Computed values

clean rutile TiO2 (110) surface, ordered monolayer of the sulfonic acid C18H38O3S (R-SO3H → RSO3* + H*, R = octadecyl, H* on a surface anion), 3.49 molecules per nm², 2 per cell | BEEF-vdW on rev-vdW-DF2 geometries (remark: this kind of calculation missed its lab check; sensitive to the slab's thickness; such changes were mostly too negative) | work function shift relative to the uncoated surface, from the vacuum potential step in the absence of band bending -0.59 eV
Ir(111) (clean surface), ordered monolayer of the carboxylic acid C11H5F17O2 (R-COOH → RCOO* + ½ H2, R = 1H,1H,2H,2H-perfluorodecyl), 2.62 molecules per nm², 1 per cell | rev-vdW-DF2 (remark: this kind of calculation missed its lab check; such changes were mostly too negative) | work function shift relative to the uncoated surface -1.03 eV
hydroxyl-terminated α-Al2O3(1-102) (4.1 terminal + 4.1 bridging OH per nm²), ordered monolayer of the aminosilane C8H21NSi (O-H* + R-SiMe2(NMe2) → O-SiMe2R* + HNMe2, R = butyl), 2.05 molecules per nm², 1 per cell | optB88-vdW on rev-vdW-DF2 geometries (remark: this kind of calculation missed its lab check; such changes were mostly too negative) | work function shift relative to the uncoated surface, from the vacuum potential step in the absence of band bending 0.20 eV
bare Rh(111), ordered monolayer of the phosphonic acid C11H25O4P (R-PO(OH)2 → RPO3H* + ½ H2, R = 11-hydroxyundecyl), 3.22 molecules per nm², 1 per cell | rev-vdW-DF2 (remark: this kind of calculation missed its lab check; such changes were mostly too negative) | work function shift relative to the uncoated surface -0.96 eV
hydroxylated rutile SnO2(110), with 4.7 terminal OH and 4.7 bridging OH per nm², ordered monolayer of the silanetriol C4H12O3Si (O-H* + R-Si(OH)3 → O-Si(OH)2R* + H2O, R = butyl), 4.66 molecules per nm², 2 per cell | BEEF-vdW on rev-vdW-DF2 geometries (remark: this kind of calculation missed its lab check; sensitive to the slab's thickness; such changes were mostly too negative; the silanes aren't cross-linked; includes a rearrangement of the surface) | work function shift relative to the uncoated surface, from the vacuum potential step in the absence of band bending 0.11 eV
bare monoclinic ZrO2(001), ordered monolayer of the thiol C4H10S (R-SH → RS* + H*, R = butyl, H* on a surface anion), 3.73 molecules per nm², 1 per cell | optB88-vdW on rev-vdW-DF2 geometries (remark: this kind of calculation missed its lab check; such changes were mostly too negative; the surface may rebuild to a lower form) | work function shift relative to the uncoated surface, from the vacuum potential step in the absence of band bending -0.44 eV
bare tetragonal SrTiO3(001), TiO2-ended, ordered monolayer of the amine C8H19N (R-NH2 → RNH2*, R = octyl), 3.3 molecules per nm², 1 per cell | optB88-vdW on rev-vdW-DF2 geometries (remark: this kind of calculation missed its lab check; such changes were mostly too negative) | work function shift relative to the uncoated surface, from the vacuum potential step in the absence of band bending -2.15 eV
bare GaN(10-10) surface, ordered monolayer of the carboxylic acid C5H10O2 (R-COOH → RCOO* + H*, R = butyl, H* on a surface anion), 4.06 molecules per nm², 2 per cell | rev-vdW-DF2 (remark: this kind of calculation missed its lab check; such changes were mostly too negative) | work function shift relative to the uncoated surface, from the vacuum potential step in the absence of band bending -0.94 eV
bare Cu(100), ordered monolayer of the thiol C11H25NS (R-SH → RS* + ½ H2, R = 11-aminoundecyl), 4.51 molecules per nm², 2 per cell | optB88-vdW on rev-vdW-DF2 geometries (remark: this kind of calculation missed its lab check; without the metal adatoms that real thiolates bind; such changes were mostly too negative; noisy by about 0.05 eV) | work function shift relative to the uncoated surface -2.05 eV